DFT results

DFT (PBE) run on KNaLi2Se2 (space group P4mm), +2% biaxial strain in the (001) plane, other dimensions held finished: mean distance to the nearest neighbour = 2.836 Å, shortest distance from Na to its first shell of neighbours = 3.207 Å, longest distance from Na to its first shell of neighbours = 3.955 Å
r2SCAN+rVV10 run on tetragonal KLaSn2O6 (space group P4/mmm, tetragonal), +1% biaxial strain in the (110) plane finished: volume = 13.4 Å³/atom
PET-OMAD-S (machine-learned potential) run on AuCu3Sn4 (space group P-6m2), +3.6% shear strain between [1-100] and [0001] finished: energy relative to the unstrained cell = 3.361 meV/atom, shear stress = 1.528 GPa
DFT (PBEsol) run on trigonal Cd2Zn6S7Se (space group P3m1, trigonal), -0.8% biaxial strain in the (0001) plane finished: computed smallest direct gap = 1.235 eV
DFT (PBE) run on AuAg2Bi2 (space group Cmce), at 1 GPa finished: density of states within about 0.2 eV of the Fermi level = 0.422 states/eV per atom
MACE-MPA-0 (machine-learned potential) run on monoclinic Pd2Ni2SiGe3 (space group Pm, monoclinic), -2% biaxial strain in the (001) plane finished: volume = 14.3 Å³/atom
PET-MAD-S 1.6 (machine-learned potential) run on tetragonal MgZnO2 (space group P-4m2, tetragonal), -0.5% biaxial strain in the (001) plane (remark: without LO-TO splitting) finished: highest zone-center phonon = 545 cm-1
DFT (PBE) run on cubic CsI (space group Fm-3m, cubic), +1.5% biaxial strain in the (001) plane finished: hole mass (harmonic mean over directions) = 1.234 m_e
MACE-MPA-0 (machine-learned potential) run on monoclinic Ti6CN5 (space group P2/m, monoclinic), -1.5% uniaxial strain along [010] finished: energy relative to the unstrained cell = 2.996 meV/atom, uniaxial stress, positive in tension = -6.677 GPa
DFT (PBE) run on antifluorite Li2Te (space group Fm-3m, cubic) finished: electron effective mass = 0.36 m_e
PET-OMAD-S (machine-learned potential) run on rhombohedral TiMoN (space group R3m, rhombohedral) finished: elastic constant C11 = 354.7 GPa, elastic constant C12 = 147.0 GPa, elastic constant C13 = 169.6 GPa, elastic constant C33 = 399.8 GPa, elastic constant C44 = -1.18 GPa
DFT (LDA) run on HfZr6CN6 (space group Cm), +1.5% biaxial strain in the (100) plane finished: volume = 11.9 Å³/atom
MACE-MPA-0 (machine-learned potential) run on tetragonal TiWTe8 (space group P422, tetragonal), -2.4% biaxial strain in the (001) plane finished: volume = 28.1 Å³/atom
DFT (PBEsol) run on GeInSb3Te7 (space group P3m1) (remark: doubtful: it includes the strain energy of another functional's geometry) finished: formation energy = -0.14 eV/atom
DFT (PBE) run on rhombohedral ScBN2 (space group R-3m, rhombohedral) finished: volume = 8.4 Å³/atom
PET-OMat-S (machine-learned potential) run on cubic AgCuPtSn (space group F-43m, cubic) (remark: without LO-TO splitting) finished: highest zone-center phonon = 151 cm-1
DFT (PBE) run on tetragonal Sr2HfTiO6 (space group P4/mmm, tetragonal), at 5 GPa finished: lattice constant a = 5.653 Å, lattice constant c = 4.030 Å, density = 6.417 g/cm³, mean distance to the nearest neighbour = 2.141 Å, shortest distance from Hf to its first shell of neighbours = 2.015 Å, longest distance from Hf to its first shell of neighbours = 2.055 Å
PBE+U run on tetragonal SrCaHf2O6 (space group P4/mmm, tetragonal) finished: electron effective mass = 0.50 m_e
DFT (r2SCAN) run on CrOBr, two-dimensional crystal, +1.5% biaxial strain in its plane finished: electron affinity = 4.76 eV
SCAN run on W4Te3S5, two-dimensional crystal, +1.5% biaxial strain in its plane (remark: doubtful) finished: work function = 5.28 eV
DFT (PBE) run on CsCl-type InRh finished: density of states within about 0.2 eV of the Fermi level = 0.560 states/eV per atom, mean Fermi velocity = 4.069 10⁵ m/s
DFT (PBE) run on rhombohedral Mg2CaHgS4 (space group R3m, rhombohedral) finished: formation energy = -1.20 eV/atom
DFT (LDA) run on hexagonal Co3Pd (space group P-6m2, hexagonal) (remark: doubtful: it includes the strain energy of another functional's geometry) finished: formation energy = 0.12 eV/atom
HSEsol run on rhombohedral CoCO3 (space group R-3c, rhombohedral) finished: computed smallest direct gap = 4.631 eV, largest spin moment on one atom = 2.741 μB